DFT results

Formula  Symmetry  Theory  ΔEf [eV/atom]
Au3 Cu1 Te4  P-43m  r²SCAN+rVV10  0.04
C1 Co1 Mg1  P3m1  DFT (r2SCAN)  0.06
Hg4PoTe3  P-43m  r²SCAN+rVV10  -0.12
Co2FeOsO6  R3  r²SCAN+U  -1.36